Computed values

PBEsol gives ZnCd3STe3 [R3m] a ΔHf of -0.42 eV/atom.

PBEsol predicts that Ga3AlN2P2 [R3m] (remark: without LO-TO splitting) has an ω_max(Γ) of 668 1/cm.